Computed values

Li$_{5}$In$_{4}$ in P$\bar{3}$m1 (structure optimized with r2SCAN) was studied in r²SCAN + Boltzmann transport with a constant relaxation time (remark: this method missed its lab check on Hall coefficients for a constant mean free path), where its ordinary R$_{H}$ (B ∥ a, B → 0, 295 K) equals 4.15 ×10⁻¹⁰ m³/C, its ordinary Hall resistivity per unit field ρ$_{H}$/B at 295 K for weak B along c (negative for electron-like conduction) equals 7.62 ×10⁻¹⁰ m³/C and its directionally averaged low-field Hall coefficient R$_{0}$ at T = 295 K equals 5.30 ×10⁻¹⁰ m³/C.